Calculated properties

Compound & Space group & System & measured & Functional & Result \\
\hline
fluorite-type CoSi$_2$ & - & - & Young's modulus = 160 GPa, C11 = 225 GPa (single crystal, 298 K, ultrasonic), C12 = 138 GPa (single crystal, 298 K, ultrasonic), C44 = 84 GPa (single crystal, 298 K, ultrasonic) & PET-OMat-S (machine-learned potential) & Voigt–Reuss–Hill shear modulus 79.49 GPa; Young's modulus (Voigt–Reuss–Hill average) 207.5 GPa; C$_{11}$ 253.6 GPa; C$_{12}$ 139.9 GPa; C$_{44}$ 99.52 GPa \\
Ca1 Pb1 Se6 Sn2 & P4/mmm, #123 & - & - & PET-OMat-S (machine-learned potential) & formation energy per atom -0.28 eV per atom \\
ordered ZrBr$_{1.5}$Cl$_{2.5}$ & P1, #1 & -1% biaxial strain in the (001) plane & - & PET-MAD-S 1.6+D3(BJ) (machine-learned potential) & V/N 29.0 A^3/atom \\
LiYFe & Pnma & - & - & DFT (PBE) & maximum local spin moment 2.440 μB \\
Cu1 In5 S4 Se4 & Cmm2, #35 & -1.5% uniaxial strain along [010] & - & DFT (PBE) & V/N 27.3 A^3/atom \\
Ag2LiScCl6 & Fm-3m & at 6 GPa & - & DFT (r2SCAN) & harmonic mean of the directional hole effective masses 1.160 m0 \\
Au1 Ni5 Sn2 & Amm2, #38 & - & - & PET-OMat-S (machine-learned potential) & V/N 13.9 A^3/atom \\
zinc-blende ZnSe & - & +3% biaxial strain in the (001) plane, other dimensions held & - & Stillinger-Weber (force field) & lowest optical-branch frequency at the BZ center (negative for an imaginary mode) 318.4 cm^-1 \\